DFT results

When lithium cadmium borate (space group P-1) is calculated with DFT (r2SCAN), the static dielectric constant is 7.5.

When Hf2MnPd (space group Fm-3m) is calculated with hybrid DFT (HSE06), the elastic constant C44 is 69.55 GPa, the Poisson's ratio (Hill average) is 0.316, the longitudinal speed of sound in a polycrystal is 4.472 km/s, the transverse speed of sound in a polycrystal is 2.321 km/s and the elastic Debye temperature is 301.0 K.

When NbPd2 (space group Immm) (biaxially strained by -3% in the (100) plane, cell otherwise fixed) is calculated with PET-OMat-S (machine-learned potential), the energy relative to the unstrained cell is 41.54 meV/atom and the mean in-plane stress, positive in tension is -15.28 GPa.

When ordered GaP0.8Sb0.2 (space group Imm2) ((100) biaxial strain, ε = -0.5%) is calculated with DFT (r2SCAN), the volume is 21.6 Å³/atom.

We ran DFT (PBEsol) on Y3Cu3SiGe2 (space group P-62m) and found that its bulk modulus is 103 GPa.

When NbPt2Cu (space group Pmmm) is calculated with DFT (r2SCAN), the calculated band gap is 0.00 eV.

When WC-type zirconium monotelluride (under uniaxial strain of +1.5% in the [11-20] direction, other dimensions fixed) is calculated with DFT (PBEsol), the density of states within about 0.2 eV of the Fermi level is 0.155 states/eV per atom, the mean Fermi velocity is 2.587 10⁵ m/s, the energy relative to the unstrained cell is 2.281 meV/atom and the uniaxial stress, positive in tension is 2.037 GPa.

When Nb2MoSi6 (space group C222) is calculated with DFT (LDA), the volume is 13.8 Å³/atom.